Simulation summary

- As2 Hf2 S1 (P3̄m1): PET-OMat-S+D3(BJ) (machine-learned potential) frequency of the lowest Γ-point optical mode (negative values denote imaginary frequencies) 40.79 cm^-1
- tantalum phosphide (I4₁md), -0.8% uniaxial strain along [100]: GGA-PBEsol frequency of the lowest Γ-point optical mode (negative values denote imaginary frequencies) 143.8 cm^-1
- fluorite thoria: r2SCAN+D3(BJ)-ATM frequency of the lowest Γ-point optical mode (negative values denote imaginary frequencies) 273.7 cm^-1, ⟨ε∞⟩ 4.512, isotropically averaged refractive index n(λ → ∞) 2.124, ne − no 0.000 [experiment: electronic permittivity = 4.3 (square of refractive index above lattice frequencies), refractive index = 2.2 (thorianite, fluorite type, at 589 nm, natural mineral, index varies)]
- B2 iron monoaluminide, +2.4% biaxial strain in the (001) plane: MEAM (force field) frequency of the lowest Γ-point optical mode (negative values denote imaginary frequencies) 231.4 cm^-1
- ordered Si₀.₆₂₅Ge₀.₃₇₅ (P4̄3m): PET-MAD-S 1.6 (machine-learned potential) frequency of the lowest Γ-point optical mode (negative values denote imaginary frequencies) 111.2 cm^-1
- ordered GaTe₀.₂₅Se₀.₇₅ (P3m1), -2.4% uniaxial strain along [11-20]: SevenNet-l3i5+D3(BJ) (machine-learned potential) frequency of the lowest Γ-point optical mode (negative values denote imaginary frequencies) 13.63 cm^-1
- zinc germanium nitride (P3m1), +2.4% uniaxial strain along [11-20], other dimensions held: PET-OMAD-S (machine-learned potential) frequency of the lowest Γ-point optical mode (negative values denote imaginary frequencies) 118.7 cm^-1
- vanadium tungsten oxide VWO₅ (Pmma): PET-OMat-S (machine-learned potential) frequency of the lowest Γ-point optical mode (negative values denote imaginary frequencies) -453.4 cm^-1
- IrCoAgAl intermetallic (F4̄3m): PET-OMat-S (machine-learned potential) frequency of the lowest Γ-point optical mode (negative values denote imaginary frequencies) 128.6 cm^-1
- Ga6 S1 Se5 (Cm): PET-OMat-S+D3(BJ) (machine-learned potential) frequency of the lowest Γ-point optical mode (negative values denote imaginary frequencies) 52.99 cm^-1
- GaAlNP (R3m): PET-MAD-S 1.6 (machine-learned potential) frequency of the lowest Γ-point optical mode (negative values denote imaginary frequencies) 121.6 cm^-1
- Al3 B1 In2 N6 (P3m1): MACE-MPA-0 (machine-learned potential) frequency of the lowest Γ-point optical mode (negative values denote imaginary frequencies) 55.07 cm^-1
- ordered Hf₀.₅Zr₀.₅Se₂ (P4̄m2): PET-OMAD-S (machine-learned potential) frequency of the lowest Γ-point optical mode (negative values denote imaginary frequencies) -49.07 cm^-1
- CaF2-type nickel disilicide: LAK frequency of the lowest Γ-point optical mode (negative values denote imaginary frequencies) 321.1 cm^-1
- scandium bismuth aluminum oxide ScBi₂AlO₆ (R3): MACE-MPA-0 (machine-learned potential) (remark: doubtful: it relaxed to a cell whose proportions differ from the given one's by over 8%) frequency of the lowest Γ-point optical mode (negative values denote imaginary frequencies) 91.40 cm^-1
- TiMo intermetallic (Cmmm), +3% uniaxial strain along [001]: MACE-MPA-0 (machine-learned potential) frequency of the lowest Γ-point optical mode (negative values denote imaginary frequencies) 164.1 cm^-1
- Ti2Ta2Al5Ni (P4mm): PET-OMat-S (machine-learned potential) frequency of the lowest Γ-point optical mode (negative values denote imaginary frequencies) 55.40 cm^-1
- B1 N2 Sc1 (P6̄m2): rev-vdW-DF2 frequency of the lowest Γ-point optical mode (negative values denote imaginary frequencies) -436.4 cm^-1
- aluminum thiophosphate (P4̄2c), +3% biaxial strain in the (001) plane: rev-vdW-DF2 frequency of the lowest Γ-point optical mode (negative values denote imaginary frequencies) 68.89 cm^-1
- molybdenum tantalum carbide MoTaC₂ (P3̄m1): MACE-MPA-0 (machine-learned potential) frequency of the lowest Γ-point optical mode (negative values denote imaginary frequencies) 94.41 cm^-1
- S1 Se1 Sn1 Zn1 (R3m): GGA-PBEsol frequency of the lowest Γ-point optical mode (negative values denote imaginary frequencies) 25.78 cm^-1
- Hg1 Se1 Te1 Zn1 (R3m): MACE-MPA-0 (machine-learned potential) frequency of the lowest Γ-point optical mode (negative values denote imaginary frequencies) 27.81 cm^-1
- ordered AlAs₀.₅Sb₀.₅ (P4̄m2): GGA-PBE frequency of the lowest Γ-point optical mode (negative values denote imaginary frequencies) 78.49 cm^-1
- ordered GaSe₀.₅S₀.₅, two-dimensional (2D) nanosheet: WC frequency of the lowest Γ-point optical mode (negative values denote imaginary frequencies) 102.5 cm^-1
- VMo3N2 (C2/m): PET-OMat-S (machine-learned potential) frequency of the lowest Γ-point optical mode (negative values denote imaginary frequencies) 95.87 cm^-1
- indium aluminum phosphide InAl₂P₃ (P3m1): GGA-PBEsol frequency of the lowest Γ-point optical mode (negative values denote imaginary frequencies) 63.36 cm^-1, ⟨ε∞⟩ 9.042
- AgPbAs (P42/mmc), at 6 GPa: GGA-PBEsol frequency of the lowest Γ-point optical mode (negative values denote imaginary frequencies) -56.20 cm^-1
- ordered Ge₀.₁₂₅Si₀.₈₇₅ (P4̄3m), +2% uniaxial strain along [111]: GFN1-xTB (tight binding) frequency of the lowest Γ-point optical mode (negative values denote imaginary frequencies) 101.6 cm^-1
- BYNO (Fm3̄m): GGA-PBE frequency of the lowest Γ-point optical mode (negative values denote imaginary frequencies) -75.32 cm^-1
- ordered Ge₀.₅Si₀.₅O₂ (Cmmm), +1.5% biaxial strain in the (001) plane: revPBE+D3(BJ) frequency of the lowest Γ-point optical mode (negative values denote imaginary frequencies) 173.2 cm^-1
- ordered Ta₀.₅Nb₀.₅N (P6̄m2): PET-OMat-S (machine-learned potential) frequency of the lowest Γ-point optical mode (negative values denote imaginary frequencies) 170.3 cm^-1
- KCdSb (P4/nmm), +2% biaxial strain in the (001) plane: GGA-PBEsol frequency of the lowest Γ-point optical mode (negative values denote imaginary frequencies) 40.07 cm^-1